Computed values

compound, system, theory, r(Se-O) (center to ligand) [Å], oxygen–selenium–oxygen angle [deg]
gaseous Se(OiPr)2⁻, "doublet, anion of: diisopropoxoselenium", ωB97X-D3(BJ), 1.992, 163